{"compound": "reaction AlH3(N(CH3)3)* → AlH2(N(CH3)3)* + H* on Mo(110) precovered with 2.3 acac per nm²", "system": "1.75 nm² cell, acac: acetylacetonate", "method": "rev-vdW-DF2", "remark": "the layer has a lower arrangement that the search missed", "Al-H distance in the transition state (breaking bond) [Å]": 2.27, "magnitude of the transition state's imaginary frequency (rigid slab) [cm-1]": 526, "net Bader charge on the adsorbate in the transition state [e]": 0.04, "zero-point correction to the forward barrier [eV]": -0.07}